Calculated properties

Q: What does rev-vdW-DF2 give for SiH₄ over Pt(111) partly covered by a (2×2) O adlayer of one-quarter monolayer in fcc threefold hollows (molecular adsorbate, areal density 0.94 nm⁻²) (remark: not checked against measurements; at best metastable, as a reacted form is lower in r2SCAN+rVV10)?
A: The E_ads (negative for stable adsorption) is -0.25 eV.

Q: What does PBE0-D3(BJ)/SMD//B3LYP-D4 with no outer waters give for the aqueous conversion of [Ni(C3H2O4)(OH)(H2O)3]⁻ (octahedral, triplet, ligand bound by 2 carboxyl O) to [Ni(C3H2O4)(OH)(H2O)4]⁻ (octahedral, triplet, ligand bound by 1 carboxyl O) (balanced by liquid water; ligand, in any protonation state: malonate) (remark: not checked against measurements)?
A: The ΔG⦵ at 25 °C is 10.4 kJ mol⁻¹.

Q: What does scalar-relativistic r2SCAN give for an isolated pair of neutral V and Fe atoms (lowest electronic state found, positive if the Fe end is positive)?
A: The dipole moment μ at an interatomic distance of 0.2 Å is 1.41 D, the dipole moment μ at an interatomic distance of 0.25 Å is 0.95 D, the dipole moment μ at an interatomic distance of 0.3 Å is 0.43 D, the dipole moment μ at an interatomic distance of 0.35 Å is 0.18 D, the dipole moment μ at an interatomic distance of 0.4 Å is -0.29 D and the dipole moment μ at an interatomic distance of 0.45 Å is -1.95 D.

Q: What does ωB97M-V//ωB97X-D3(BJ) give for the gas-phase dissociation GeH3(SiH3)⁺ → GeH3⁺ + SiH3 (remark: not checked against measurements)?
A: The D(0 K) is 1.58 eV.

Task: estimate the optB88-vdW//rev-vdW-DF2 result for HMe-amd adsorbed on Al-terminated RuAl(100) (HMe-amd: N,N'-dimethylacetamidine) (remark: the same calculation in rev-vdW-DF2 missed its lab check).
Answer: adsorption energy (negative values indicate binding) -2.10 eV and energy of formation from CH₄(g), NH₃(g) and H₂(g) 2.39 eV

Task: estimate the r2SCAN meta-GGA result for interstitial beryllium (Beᵢ) diffusion in 4H-SiC (path: the lowest for long-range travel within one plane, charge +2) (remark: not checked against measurements).
Answer: lowest principal value of the migration dipole tensor, P_saddle − ⟨P_ground⟩ with the ground state averaged over its orientations (positive when it dilates the lattice) -0.3 eV, intermediate principal component of the activation elastic dipole, saddle point minus orientation-averaged ground state (positive if it expands the crystal) 2.5 eV and maximum eigenvalue of the elastic dipole difference P_saddle − ⟨Pgs⟩, with ⟨ ⟩ the average over orientations (positive = expansive) 8.9 eV

Q: What does DFT-LDA give for tetragonal (P42/nmc) Hf0.5Zr0.5O2 with Ta on 6.25% of the cation sites and N on 3.12% of the anion sites (stress-free, one quasi-random Hf15Zr15Ta2O62N2 cell) (remark: not checked against measurements)?
A: The shortest cell edge in the pseudocubic setting is 5.015 Å, the intermediate pseudocubic lattice parameter is 5.017 Å and the largest pseudocubic lattice parameter is 5.113 Å.

Q: What does ωB97M-V/C-PCM//B3LYP-D4 give for the aqueous Si(OH)₃-F + H2O reaction (Si-F cleavage) (extra explicit H2O: 3, medium: pure water, path: associative, not the lowest found) (remark: this method missed its lab check)?
A: The maximum Gibbs energy rise from the reactants or any minimum to a later transition state at 25 °C is 87.0 kJ mol⁻¹.